Compound  Symmetry  System  Method  Remark  Substitutional energy [eV]
15R-SiC  No. 160  Pt substitutional on Si (Pt_Si) (site 4 of 5), on 1 of 35 sublattice sites  DFT (r2SCAN)  -  5.4
Mg2SiO4  P-3m1  Ir substituting for Mg (site 1 of 2), 1 in 12  hybrid DFT (HSE06)  doubtful: it includes the strain energy of another functional's geometry  7.5
β′-MoO3  P21/c  Cd substituting for Mo (4-fold site), 1 in 8  SCAN+rVV10  doubtful: it includes the strain energy of another functional's geometry  11.3
EuLaI₄  No. 15  Hf substitutional on Eu (Hf_Eu), on 1 of 4 sublattice sites  DFT (PBEsol)  -  4.6
HP-clinoenstatite MgSiO₃  -  Pb substitutional on Si (Pb_Si), on 1 of 8 sublattice sites  hybrid DFT (HSE06)  -  7.8
KAsS3  P1  Se substituting for S (2-fold site), 1 in 18  DFT (LDA)  doubtful: it includes the strain energy of another functional's geometry  0.5
Y5Ag  P4/mmm  Sc substituting for Y (site 1 of 3), 1 in 20  PET-OMAD-S (machine-learned potential)  -  0.1
PdZn8  I4/mmm  Ag substituting for Zn (next to 2 Pd and 10 Zn), 1 in 24  WC  doubtful: it includes the strain energy of another functional's geometry  -0.1
NaCl-type MgSe  -  Ge substitutional on Se (Ge_Se), on 1 of 27 sublattice sites  r²SCAN+D3(BJ)  doubtful  4.9
Ti₂GeO₆  No. 136  Bi substitutional on Ti (Bi_Ti), on 1 of 8 sublattice sites  rev-vdW-DF2  doubtful: it includes the strain energy of another functional's geometry  7.3
Ni₃CuAl₆  No. 156  Zn substitutional on Cu (Zn_Cu), on 1 of 4 sublattice sites  r²SCAN+SOC  -  0.7
RuAl2  I4/mmm  Pt substituting for Al, 1 in 18  SevenNet-0 (machine-learned potential)  -  0.0